Simulation summary

Formula, Space group, System, Method, Remark, Result
hafnon (HfSiO4), -, "Vac_{Si} center, net spin 1 μB at charge -3 and 0 μB at charge -4, in a metastable form at charge -3", DD-r2SCAN, one charge is never the lowest (negative U); an unsure charge correction, charge-state transition level (3-/4-) referenced to the VBM 3.25 eV; charge-state transition level (3-/4-) under the CBM 5.33 eV
Br in place of one Al atom 4.0 Å below the Al-terminated Al3Ti(110) surface, -, -, RPBE on rescaled rev-vdW-DF2 geometries, the same calculation in rev-vdW-DF2 missed its lab check on pure metals, "E_sub (Br from HBr(g) − ½H2(g), Al to Al(s)) 2.40 eV"
ordered In0.75Al0.25As, "P-43m, #215", "B_{Al} center, an ordered alloy", r2SCAN+rVV10 with HSE06 band edges, -, sole stable charge state 0.00 e
gas-phase ion-pair formation e⁻ + SnH2(iPr) → SnH(iPr)⁺ + H⁻ + e⁻, -, -, CCSD(T)//ωB97X-D3(BJ), not checked against measurements, 0 K thermochemical limit for the reaction 9.00 eV
antipolar orthorhombic (Pbca) HfO2 with Ba on 3.12% of the cation sites and compensating vacancies on 1.56% of the O sites, -, "clamped to the polar phase's (001) plane at -2% biaxial strain, in its own lowest orientation, one quasi-random Hf31BaO63 cell", GGA-PBEsol, not checked against measurements, energy relative to the polar o-phase (Pca2_1) film -45.9 meV per formula unit
hydroxylated α-cristobalite SiO2(101) with 4.9 OH/nm² as single silanols, -, "ordered monolayer of the silanetriol C6H8O3Si (O-H* + R-Si(OH)3 → O-Si(OH)2R* + H2O, R = phenyl), 2.45 molecules per nm², 1 per cell", r2SCAN+rVV10 on rev-vdW-DF2 geometries, not checked against measurements; the silanes aren't cross-linked, reaction energy per molecule relative to the uncoated surface and gas-phase molecules (negative = favorable) -1.14 eV
aqueous cleavage of the Ge-Ge bond of Ge(GeH3)(OH)2-GeH3 (a cluster model of germanium) by HF with HCl, -, "3 further explicit waters, etchant at 1 mol/L, its parts already together, associative path", ωB97M-V/C-PCM//B3LYP-D4, this method missed its lab check, ΔG_PC relative to isolated reactants (T = 25 °C) -9.4 kJ mol⁻¹
amorphous Ga-Zn-O with Ga:Zn = 1:5, -, "78 O atoms, defect-free, quenched sample 2", r²SCAN, not checked against measurements; a learned potential made the glass, standard deviation of the initial-state O 1s core-level shift across atoms 0.38 eV; lowest initial-state O 1s BE shift relative to the site average -1.06 eV; largest upward shift of the O 1s core-level binding energy from its site-averaged value (initial-state model) 0.72 eV